Hf$_6$Se$_{10}$TeS, two-dimensional (2D) nanosheet
functional: PET-MAD-S 1.6+D3(BJ) (machine-learned potential)
energy of mixing from Hf3Se5Te and Hf3Se5S as such sheets: -0.704 meV/atom

BiSbS$_3$ (#8)
functional: PET-OMAD-S+D3(BJ) (machine-learned potential)
formation energy: -0.41 eV per atom

ZnAl$_2$ (#164), (10$\bar{1}$0)-oriented surface, 9.7 Å thick layer
functional: r2SCAN+D4
density of states within about 0.2 eV of the Fermi level: 0.336 states/eV per atom

CoNiCuAl (#119)
functional: PBEsol
lattice constant a: 3.600 Å
lattice constant c: 6.917 Å